First-principles data

With PET-OMat-S+D3(BJ) (machine-learned potential), we obtain for Cl$_{4}$HgNa$_{2}$ (Cmmm, #65) a cell volume per atom of 25 A^3/atom.
Calculations on ordered Ba$_{0.8}$Ca$_{0.2}$Te (R$\bar{3}$m, #166) with rev-vdW-DF2 yield a calculated minimum vertical band gap of 1.986 eV.
Calculations on AsIr$_{4}$Sb$_{3}$Se$_{4}$ (R3, #146) with DFT (PBEsol) yield a conduction-band effective mass of 0.34 m0.
With hybrid DFT (HSE06), we obtain for AgAu$_{2}$Zn (R$\bar{3}$m, #166) (at the lattice parameters of Au$_{2}$AgAl) a calculated E$_{g}$ of 0.0 eV.
With hybrid DFT (HSE06), we obtain for AgInNi (F$\bar{4}$3m, #216) a bulk elastic modulus of 87 GPa.
Calculations on ZnHg3Se4 (Amm2) with r2SCAN+D3(BJ) (remark: doubtful: it includes the strain energy of another functional's geometry) yield an E$_{f}$ of -0.3 eV per atom.
With rev-vdW-DF2, we obtain for Cl$_{4}$Si (C2/c, #15) (pressurized to 3 GPa) (remark: without LO-TO splitting) a highest phonon wavenumber at q = 0 (without LO–TO splitting) of 620 cm⁻¹.
Calculations on ZnTe (P6422) (+2.4% biaxial strain in the (11-20) plane) with bond-order (force field) (remark: doubtful: it relaxed to a cell whose proportions differ from the given one's by over 8%) yield a minimum optical phonon frequency ω$_{min}$ at the Γ point (imaginary modes negative) of 41.88 cm⁻¹.